First-principles data

crystal, space group, system, functional, calculated band gap [eV]
Nb2 Ni1, Fmmm, Fmm2 site ordering, DFT-HSE06, 0.00
C1 Ge1 Si5 Sn1, P222, "+3% [001] uniaxial strain, lateral dimensions fixed", DFT-r2SCAN, 0.00